DFT results

r2SCAN run on Mo₈Hf₂₄C₃₂O (Cm), spin-paired calculation finished: crystal density = 11.73 g/cm^3, E_coh = 7.63 eV atom⁻¹, density of states at the Fermi level = 0.195 per eV per atom
r2SCAN run on CrMo₂B₂ (P4/mbm) finished: formation energy from the elements = -0.43 eV atom⁻¹
r2SCAN run on Al₁₅Ca₂Ba₂(01-12) slab (R-3m) finished: surface formation energy = 0.55 J m⁻²
HSE06 run on NiAl2O4 (Imma) finished: formation energy from the elements = -2.68 eV atom⁻¹; vs experiment: NiAl2O4 (Fd-3m): formation enthalpy -1915.9 kJ/mol (298 K)